{"formula": "rhombohedral AsGa3O7", "sg": "R3m", "xc": "DFT-HSE06", "calculated band gap [eV]": 4.60}
{"formula": "Tl3TaSe4", "sg": "I-43m", "xc": "DFT-HSE06", "calculated band gap [eV]": 2.79}
{"formula": "monoclinic Bi3GaO36Ta12", "sg": "Cm", "case": "without spin polarization", "xc": "r2SCANh", "calculated band gap [eV]": 4.21}
{"formula": "monoclinic BaCd16Mg7S8Se16", "sg": "Pm", "xc": "HSEsol", "calculated band gap [eV]": 2.32}
{"formula": "orthorhombic LaRbS4Si", "sg": "Pnma", "xc": "DFT-HSE06", "calculated band gap [eV]": 3.72}
{"formula": "monoclinic HfZrO4 (HZO)", "sg": "P21/c", "xc": "DD-r2SCANH with spin-orbit coupling", "calculated band gap [eV]": 6.24}
{"formula": "SrZnB2O5", "sg": "C2", "xc": "DFT-HSE06", "calculated band gap [eV]": 5.61}
{"formula": "tetragonal Ge2SiSn", "sg": "I-42d", "xc": "DFT-HSE06", "calculated band gap [eV]": 0.97}
{"formula": "orthorhombic FO4PSn", "sg": "Pnma", "xc": "DFT-HSE06", "calculated band gap [eV]": 4.96}
{"formula": "trigonal Sr3ZnNb2O9 (strontium zinc niobate)", "sg": "P-3m1", "xc": "DFT-HSE06", "calculated band gap [eV]": 4.35}
{"formula": "triclinic Mo12O48PtSc7", "sg": "P1", "xc": "DFT-HSE06", "calculated band gap [eV]": 2.38}
{"formula": "tetragonal CuNd5Te4", "sg": "I4/m", "xc": "r2SCAN+rVV10", "remark": "4f levels left out", "calculated band gap [eV]": 0.00}